{"compound": "trigonal Hf3C2N", "space_group": "P-3m1", "method": "SevenNet-0 (machine-learned potential)", "lowest Γ-point phonon frequency excluding acoustic modes (imaginary reported as negative) [cm⁻¹]": 85.51}
{"compound": "tetragonal ZrTiGe2Te2", "space_group": "P4mm", "method": "PBEsol", "lowest Γ-point phonon frequency excluding acoustic modes (imaginary reported as negative) [cm⁻¹]": 97.42}
{"compound": "monoclinic Cu2ZnGeS3Te", "space_group": "Cm", "method": "HISS+SOC", "lowest Γ-point phonon frequency excluding acoustic modes (imaginary reported as negative) [cm⁻¹]": 76.09}
{"compound": "trigonal CaScCu2Pb2", "space_group": "P-3m1", "system": "+1.5% isotropic strain within the (0001) plane", "method": "PBEsol", "lowest Γ-point phonon frequency excluding acoustic modes (imaginary reported as negative) [cm⁻¹]": 61.73}
{"compound": "NbWSSe3", "space_group": "P3m1", "method": "rVV10", "lowest Γ-point phonon frequency excluding acoustic modes (imaginary reported as negative) [cm⁻¹]": 20.49}
{"compound": "Li3PSe4", "space_group": "P-43m", "method": "HSE06", "lowest Γ-point phonon frequency excluding acoustic modes (imaginary reported as negative) [cm⁻¹]": 62.58}
{"compound": "monoclinic As2Se3", "method": "HSE06+D3(BJ)", "lowest Γ-point phonon frequency excluding acoustic modes (imaginary reported as negative) [cm⁻¹]": 25.48}
{"compound": "tetragonal BaZn2Al2", "space_group": "P4/mmm", "method": "PBEsol", "lowest Γ-point phonon frequency excluding acoustic modes (imaginary reported as negative) [cm⁻¹]": 117.8, "ρab (phonon-limited, 300 K) [μΩ-cm]": 19.31, "phonon-induced electrical resistivity in the c direction at 300 K [μΩ-cm]": 27.58, "electron-phonon coupling constant λ": 0.460, "electron MFP at 300 K [nm]": 7.520}